formula & case & method & magnetisation integrated within the C's atomic spheres at t = 55.41 fs [μ_B] \\
\hline
bare 4H-SiC(11-20) & recoil ejection of C from the surface, kick along the outward normal to the C atom, which has 3 C-Si bonds to the surface and is outermost, 1.07 nm² cell at 0 K, one trajectory after a recoil of 10.97 eV & r2SCAN molecular dynamics & 1.00 \\